Simulation summary

a 6-atom Mo cluster on α-cristobalite SiO2(101) with 4.9 Cl per nm², lowest form found, unreacted with the surface by rev-vdW-DF2 (remark: the same calculation in r2SCAN+rVV10 missed its lab check; rests on an intact structure that is metastable against reacting with the surface) => energy gain per atom on clustering of isolated adatoms (positive if clustering is favorable) 3.52 eV, detachment energy of one atom to an isolated adatom 4.98 eV, energy per atom relative to the bulk metal 3.01 eV, binding energy per atom relative to free atoms (positive = bound) 3.75 eV, dissociation energy into adsorbed 4-atom and 2-atom clusters 4.32 eV, dissociation energy into adsorbed 3-atom and 3-atom clusters 7.06 eV
the reaction SiCl3CH3* → CH3* + SiCl3* on Ni/Si-terminated NiSi(111) by RPBE//rev-vdW-DF2 (remark: not checked against measurements) => reaction energy E_rxn, non-interacting separate adsorbates -0.93 eV
H/Si(100)-(2×1) (1 H per dimer atom) vs a-SiO₂ (OH density 4.1 nm⁻²), initial uptake of SiH2I2 with no inhibitor, 10 Pa precursor partial pressure by transition-state theory on ωB97M-V//r2SCAN+rVV10 (no better than guessing on published processes) (remark: r2SCAN+rVV10 missed its lab check on sticking probabilities; first steps on ideal surfaces, not a film's selectivity; one patch of a glass that a learned potential made; the limits are for a further step that takes 1 s or no time; the slab has a lower form; this approach missed its lab check on selectivity; uptake on H-terminated Si is rough) => lower limit of log₁₀[r_uptake(H-terminated Si)/r_uptake(SiO₂)] at 250 °C -8.4, lower limit of log₁₀[r_uptake(H-terminated Si)/r_uptake(SiO₂)] at 400 °C -6.3, lower limit of log₁₀[r_uptake(H-terminated Si)/r_uptake(SiO₂)] at 550 °C -4.9, log₁₀ of the H-terminated Si to SiO₂ uptake-rate ratio at 250 °C (upper limit) -6.9, log₁₀ of the H-terminated Si to SiO₂ uptake-rate ratio at 400 °C (upper limit) -5.1, log₁₀ of the H-terminated Si to SiO₂ uptake-rate ratio at 550 °C (upper limit) -3.9
the gas-phase reaction ZnF2 + H2O → ZnF(OH) + HF by transition-state theory on CCSD(T)//PBE0-D3(BJ) (remark: not checked against measurements; the saddle lies below the separated products; the reactants first form a complex; the barrier from the reactants' complex may be much higher) => common logarithm of the pseudo-unimolecular rate constant in s⁻¹ at 200 °C with the co-reactant at 100 Pa 5.3, common logarithm of the pseudo-unimolecular rate constant in s⁻¹ at 300 °C with the co-reactant at 100 Pa 5.5, common logarithm of the pseudo-unimolecular rate constant in s⁻¹ at 400 °C with the co-reactant at 100 Pa 5.2